Compound & Space group & Case & Functional & ¹⁷O isotropic hyperfine coupling constant [MHz] & Uniaxial hyperfine constant b of the oxygen-17 nucleus (A∥ = a + 2b) [MHz] & Quadrupolar coupling constant χ of oxygen-17 [MHz] & Atomic spin population (Voronoi partitioning) [electrons] \\
\hline
InGaZnO4 & P2/m & N on O's site next to a vacancy of In, Ga and Zn ordered in rows, charge +1, spin 1/2, on the In site with 6 O at a mean 2.19 Å and the O site with 1 Ga and 3 In at a mean 2.15 Å, about C1 symmetry, nucleus: O with 1 N at 1.38 Å, 1 Ga at 2.11 Å and 2 In at 2.42 to 2.44 Å, 1.38 Å from the atom with the most spin & PBEsol on HSE06 geometries & -3.69 & -18.9 & -9.84 & 0.112 \\